{"compound": "monoclinic ZnGaInO4", "space_group": "P2/m, monoclinic", "system": "W–Mg defect pair (W_{In}–Mg_{Zn}), Ga and Zn ordered in rows, charge +3, on the In site with 6 O at 2.15 to 2.21 Å, atom: O with 1 W at 1.88 Å, 1 Mg at 2.09 Å and 1 In at 2.32 Å, 1.9 Å from the defect", "method": "PBEsol ΔSCF on r2SCAN geometries", "remark": "such values missed their lab check", "O 1s core-level shift relative to the same site in the perfect crystal [eV]": 1.44, "O 1s core-level shift with respect to the site-averaged pristine bulk value [eV]": 1.21}